Calculations on rutile TiO2 with 1 Mg for Ti and 1 O vacancy in 8 formula units (lowest arrangement found, (110) film clamped to the lattice of RuO2, space group P1) with DFT-LDA (remark: not checked against measurements; for one orientation of the dopants; the film keeps a shear from its dopants' order) yield an in-plane strain imposed via the basal lattice parameter (positive = tensile) of -2.95 % and an in-plane epitaxial strain applied through c (positive for tension) of 4.24 %.